DFT results

compound & space group & system & functional & remark & result \\
\hline
LaYO3 & P3m1 & (11-20) surface, 5.7 Å film & DFT-PBE & - & CBM depth below vacuum 1.41 eV \\
Sn4SiGe3 & P3m1 & B substituting for Si, under +3% of biaxial strain in the (0001) plane (on the ordered crystal's own axes), 1 in 4 & DFT-PBEsol & - & length of lattice vector a 4.414 angstrom; c lattice constant 13.83 angstrom; average nearest-neighbor distance at the 4-coordinate dopant site 2.384 angstrom; per-atom volume change ΔV/V_0 -0.816 % \\
Hg2SeTe & R3m & Al substituting for Hg (next to 1 Se and 3 Te), 1 in 14 & DFT-PBEsol & - & ΔE_sub -0.80 eV \\
NiAs-type NiS(10-10) & - & film thickness 11.9 Å & DFT-PBE & - & E_surf 0.45 J/m² \\
Al2N6Sc3Y & C2 & - & DFT-PBE & - & directionally averaged hole effective mass (harmonic mean) 0.605 m₀; G_Hill 101.0 GPa; Hill-averaged Young's modulus 251.0 GPa; maximum zone-centre vibrational frequency of the computational cell 649.5 cm^-1; mixing energy relative to ScYN2 and ScAlN2 in the C2 structure 63.90 meV/atom \\
FeSi-type RuSi(001) & P2_13 & film thickness 4.7 Å & PBE+D2 & doubtful: it includes the strain energy of another functional's geometry & E_surf 2.57 J/m² \\
PdPt(100) & C2/m & film thickness 13.7 Å & DFT-PBE & - & electron work function 5.51 eV \\
GeS2 & I-42d & neutral S vacancy, 24-atom cell, Ge-rich & RPBE & doubtful: it includes the strain energy of another functional's geometry & formation enthalpy 0.67 eV \\